formula & symmetry & system & functional & remark & result \\
\hline
fcc Cu Σ5(310)[001] symmetric tilt grain boundary with substitutional Se & - & 40-site bicrystal (narrowest width 3.6 Å, GBs 12 Å apart) with one Se per 0.20 nm² of GB, stretched normal to the GB plane at 0 K with the lateral cell vectors frozen & DFT-PBEsol & not checked against measurements; usually a few % past an instability & ideal tensile strength (the highest normal stress) 13.2 GPa \\
InP & F-43m, #216 & ordered Ga-for-In substitution (1 per 4 In sites), electrically neutral P-43m cell of In3GaP4, tensile test along [111], fully relaxed apart from the imposed strain & HSE06 on r2SCAN geometries & not checked against measurements; a rough estimate, from a coarse k-mesh; earlier instabilities weren't tested & ideal tensile strength (estimated at r2SCAN's peak strain) 12.4 GPa \\
GaAs & F-43m, #216 & ordered Al-for-Ga substitution (1 per 4 Ga sites), electrically neutral P-43m cell of Ga3AlAs4, tensile test along [111], fully relaxed apart from the imposed strain & HSE06 on r2SCAN geometries & not checked against measurements; a rough estimate, from a coarse k-mesh; earlier instabilities weren't tested & ideal tensile strength (estimated at r2SCAN's peak strain) 13.5 GPa \\
TaC & Fm-3m, #225 & under uniaxial tension along [100], all other stress components relaxed & DFT-PBEsol & the same calculation in r2SCAN missed its lab check; in r2SCAN an instability sets in before the peak & ideal tensile strength (first peak of the true stress) 45.7 GPa \\
MoS2 & P6_3/mmc, #194 & 2H polytype, [2-1-10] uniaxial tension, all other stress components zero & HSE06 on r2SCAN+rVV10 geometries & the same calculation in r2SCAN+rVV10 missed its lab check; the structure may change to another form before the highest stress & ideal tensile strength (estimated at r2SCAN+rVV10's peak strain) 19.3 GPa \\
Al & Fm-3m & in tension along [211], other stresses relaxed & DFT-r2SCAN & this method missed its lab check; in r2SCAN an instability sets in before the peak & ideal tensile strength (first peak of the true stress) 9.45 GPa; ratio of the ideal strength to the Young's modulus 0.081 \\
Mo & Im-3m, #229 & under uniaxial tension along [210], all other stress components relaxed & DFT-PBEsol & the same calculation in r2SCAN missed its lab check & ideal tensile strength (first peak of the true stress) 26.2 GPa \\
BAs & F-43m & in tension along [110], other stresses relaxed & HSE06 on r2SCAN geometries & the same calculation in r2SCAN missed its lab check & ideal tensile strength (estimated at r2SCAN's peak strain) 38.1 GPa \\
AlN & P6_3mc, #186 & ordered Ca-for-Al substitution (1 per 8 Al sites), wurtzite structure, neutral Al7CaN8 cell of symmetry Cm, in tension along [0001], other stresses relaxed & DFT-r2SCAN & not checked against measurements; the cell distorts with no load, and only one orientation of that was followed; earlier instabilities weren't tested & ideal tensile strength (first peak of the true stress) 30.3 GPa; engineering tensile strain at the peak stress 12.5 %; change in the ideal tensile strength from the pure host's -29.2 % \\
interstitial B at the Σ7 (321)[-111] symmetric tilt grain boundary in bcc W & - & 60-site bicrystal (narrowest width 5.5 Å, GBs 13 Å apart) with one B per 0.38 nm² of GB, stretched normal to the GB plane at 0 K with the lateral cell vectors frozen & DFT-r2SCAN & not checked against measurements; usually a few % past an instability & ideal tensile strength (the highest normal stress) 38.3 GPa \\
Si & Fd-3m & ordered alloy with Ga on 1 of 16 Si sites, neutral Si15Ga cell of symmetry F-43m, in tension along [111], other stresses relaxed & RPBE & not checked against measurements; earlier instabilities weren't tested & ideal tensile strength (first peak of the true stress) 17.6 GPa; engineering tensile strain at the peak stress 18.6 %; change in the ideal tensile strength from the pure host's -4.2 % \\
BN & F-43m, #216 & under uniaxial tension along [111], all other stress components relaxed & DFT-PBEsol & the same calculation in r2SCAN missed its lab check & ideal tensile strength (first peak of the true stress) 61.5 GPa \\
MgO & Fm-3m, #225 & under uniaxial tension along [111], all other stress components relaxed & RPBE & the same calculation in r2SCAN missed its lab check; in r2SCAN an instability sets in before the peak & ideal tensile strength (first peak of the true stress) 64.0 GPa \\
SiO2 & P3121 & α-quartz structure, in tension along [2-1-13], other stresses relaxed & DFT-r2SCAN & this method missed its lab check; the indices depend on the axes' setting, which may be turned 180° about c from the usual one; the crystal gives way abruptly & ideal tensile strength (first peak of the true stress) 51.0 GPa \\
Ru & P6_3/mmc, #194 & uniaxial tension along [2-1-10] superimposed on a constant hydrostatic pressure of 8 GPa, other stress components relaxed, stress and strain relative to the hydrostatic state & DFT-r2SCAN & not checked against measurements & ideal tensile strength (first peak of the true stress) 33.8 GPa; engineering tensile strain at the peak stress 12.5 % \\
Rh & Fm-3m, #225 & under uniaxial tension along [100], all other stress components relaxed & DFT-PBEsol & the same calculation in r2SCAN missed its lab check; in r2SCAN an instability sets in before the peak & ideal tensile strength (first peak of the true stress) 40.3 GPa \\
perfect crystal of fcc Ir & - & pulled normal to (111) at 0 K with the lateral lattice held and no shear, in its smallest cell, which allows no slip & DFT-PBEsol & not checked against measurements & ideal tensile strength (the highest normal stress) 56.1 GPa \\
Ge & Fd-3m, #227 & under uniaxial tension along [110], all other stress components relaxed & DFT-PBEsol & the same calculation in r2SCAN missed its lab check & ideal tensile strength (first peak of the true stress) 10.9 GPa \\
SiC & P6_3mc, #186 & 4H polytype, [2-1-10] uniaxial tension, all other stress components zero & DFT-r2SCAN & this method missed its lab check & ideal tensile strength (first peak of the true stress) 60.0 GPa; ratio of the ideal strength to the Young's modulus 0.119 \\
GaN & P6_3mc, #186 & WZ, [10-11] tension, other σij = 0 & RPBE & the same calculation in r2SCAN missed its lab check & ideal tensile strength (first peak of the true stress) 29.2 GPa \\
Ta & Im-3m, #229 & under uniaxial tension along [110], all other stress components relaxed & RPBE & the same calculation in r2SCAN missed its lab check; in r2SCAN an instability sets in before the peak & ideal tensile strength (first peak of the true stress) 31.9 GPa \\
GeTe & R3m, #160 & polar rhombohedral structure, in tension along [0001], other stresses relaxed & HSE06 on r2SCAN geometries & the same calculation in r2SCAN missed its lab check; a rough estimate, from a coarse k-mesh; the functionals may not fail in the same way & ideal tensile strength (estimated at r2SCAN's peak strain) 1.50 GPa \\
Pt & Fm-3m & in tension along [110], other stresses relaxed & DFT-PBEsol & the same calculation in r2SCAN missed its lab check; sensitive to the electronic smearing & ideal tensile strength (first peak of the true stress) 2.89 GPa \\
WSi2 & I4/mmm, #139 & C11b structure, [100] tension at a constant hydrostatic pressure of 8 GPa, other stress components relaxed, stress and strain relative to the hydrostatic state & DFT-r2SCAN & not checked against measurements; in r2SCAN an instability sets in before the peak & ideal tensile strength (first peak of the true stress) 44.1 GPa; engineering tensile strain at the peak stress 15 % \\